Calculated properties

compound; space group; case; method; remark; result
Pb4 S1 Se2 Te1; No. 115; -; PBEsol+U+SOC; without LO-TO splitting; highest zone-center phonon frequency 186 cm-1
Cs2PoCl6; Fm-3m; -; rMS-RPBEl; -; hole mass (harmonic mean over directions) 5.005 m_e
Au1 Cu2 In1 Sn2; No. 115; -; LAK; doubtful: it includes the strain energy of another functional's geometry; energy of mixing from CuInSn and CuAuSn in the P42/mmc structure 1.922 meV/atom
ordered Ga0.8Al0.2Sb; No. 44; -; r²SCAN+D3(BJ); -; volume 29 Å³/atom
CsCd4P3; P4/mmm; -; GGA-PBEsol; -; lowest optical phonon at the zone centre (negative if imaginary) 38.95 cm⁻¹
SrCaPtZn; F-43m; -; SG4; -; formation energy -0.4 eV/atom
Al1 As1 Ga2 P2; No. 8; -; GFN1-xTB (tight binding); -; "shear modulus (Hill average) 34.33 GPa; Young's modulus (Hill average) 87.42 GPa; Poisson's ratio (Hill average) 0.273; Vickers hardness (empirical estimate) 5.184 GPa; longitudinal speed of sound in a polycrystal 5.417 km/s; transverse speed of sound in a polycrystal 3.026 km/s"
Br4 I2 Rb2 V1; No. 12; -; HSE; doubtful: the cell isn't fully relaxed; formation energy -1.4 eV/atom
La3 Tl1 Zn2; No. 164; -; PET-OMat-S (machine-learned potential); doubtful: the cell and its end members may not have kept one structure; energy of mixing from LaTl and LaZn in the Pm-3m structure 21.92 meV/atom
Ga4 S4 Se1 Te1; No. 44; -; r²SCAN; -; "mean lattice thermal conductivity at 300 K 4.273 W/(m K); mean lattice thermal conductivity at 300 K with a single isotope of each element 4.340 W/(m K)"
C1 In1 Mo2; No. 160; -; BEEF-vdW; -; volume 15 Å³/atom
SbSBr; C2/m; at 2 GPa; rVV10; without LO-TO splitting; highest zone-center phonon frequency 297 cm-1
TaTi2Mo3; P4/mmm; -; TPSS; -; formation energy -0.1 eV/atom
ordered Ba0.5Sr0.5As; No. 187; -; HSE; -; theoretical smallest direct gap 1.338 eV
MgPbSSe; R3m; -; GGA-PBEsol; -; "hole mass (harmonic mean over directions) 0.285 m_e; shear modulus (Hill average) 32.61 GPa; Young's modulus (Hill average) 83.47 GPa; elastic constant C11 99.75 GPa; elastic constant C12 39.85 GPa"
Ti6O; P-31m; +1.2% uniaxial strain along [0001]; HSE; -; "density of states within about 0.2 eV of the Fermi level 0.461 states/eV per atom; energy relative to the unstrained cell 1.830 meV/atom; uniaxial stress, positive in tension 3.312 GPa"